Simulation summary

MgCd2CuO4 [Cmmm] by TPSS (remark: doubtful: it includes the strain energy of another functional's geometry) => enthalpy of mixing ΔH_mix from the Cmmm end members MgCd3O4 and MgCu3O4 59.20 meV atom⁻¹